Task: estimate the HSE06 on r2SCAN geometries result for an O atom (neighbours In at 2.06 Å (which has 5 O), In at 2.10 Å (4 O), In at 2.13 Å (6 O); 3.39 Å from the defect) at an O vacancy (charge +1; the missing O was bonded to 3 In and 1 Zn; nearest metals Zn at 1.9 Å, In at 2.1 Å, In at 2.4 Å, In at 2.7 Å and Zn at 3.6 Å) in a-InGaZnO (In:Ga:Zn = 1:1:2) (remark: not checked against measurements; a learned potential made the glass; it may ionize in a larger cell; this form is never the stable one in HSE06).
Answer: ¹⁷O isotropic hyperfine coupling constant -55.8 MHz, ¹⁷O hyperfine coupling Axx (smallest-magnitude principal value) -44.3 MHz, principal ¹⁷O HFCC (middle in magnitude) -44.7 MHz and principal ¹⁷O HFCC (largest in magnitude) -78.4 MHz